Q: What does HISS give for near-interface C_O plus F in an a-HfO2/a-In2O3 stack (a-In2O3 side of interface 1, d = 6.4 Å) (remark: one site in one model; includes a wider rearrangement of the stack; a lower state of another sort isn't counted; an unsure charge correction; its depth differs with its charge; not checked against measurements)?
A: The defect passivation energy, F2 molecule reference, mid-gap Fermi level of amorphous In2O3 (negative = energy released) is -2.53 eV and the DFT reaction energy of HF passivation with 1/2 H2 by-product, E_F at mid-gap in amorphous In2O3 (negative values exothermic) is 0.51 eV.

Task: estimate the HISS result for a •N≡Ga2Al dangling bond with an added F, near the interface of SiO2 on polar-face Al0.25Ga0.75N (1.1 Å into the Al0.25Ga0.75N from its (000-1) nitrogen-face interface with SiO2 (interface 2)) (remark: one site in one model; the site was built around H, so may be tight; a lower structure may be missing; not checked against measurements).
Answer: energy change upon passivation, with atoms supplied by or released as F2 molecules and the Fermi energy at the center of the Al0.25Ga0.75N bandgap (negative when exothermic) -1.30 eV and passivation energy E_pass (HF in, 1/2 H2 out, negative = exothermic) at midgap Fermi level of Al0.25Ga0.75N 1.74 eV

Task: estimate the HISS result for defect complex of an oxygen vacancy and an added fluorine atom near the a-HfO2/a-SiO2 heterointerface (model 2) (a-HfO2 side of interface 1, d = 0.3 Å) (remark: one site in one model; a lower structure may be missing; not checked against measurements).
Answer: defect passivation energy, F2 molecule reference, mid-gap Fermi level of amorphous HfO2 (negative = energy released) -4.57 eV and DFT reaction energy of HF passivation with 1/2 H2 by-product, E_F at mid-gap in amorphous HfO2 (negative values exothermic) -1.53 eV

Q: What does HSE06 hybrid DFT give for a Ge dangling bond (backed by three Si) with added F near the interface of SiO2 on relaxed Si0.75Ge0.25(001) (distance from interface 2 into the Si0.75Ge0.25: 0.6 Å) (remark: one site in one model; the site was built around H, so may be tight; a lower structure may be missing; not checked against measurements)?
A: The energy change upon passivation, with atoms supplied by or released as F2 molecules and the Fermi energy at the center of the Si0.75Ge0.25 bandgap (negative when exothermic) is -3.75 eV and the passivation energy E_pass (HF in, 1/2 H2 out, negative = exothermic) at midgap Fermi level of Si0.75Ge0.25 is -0.84 eV.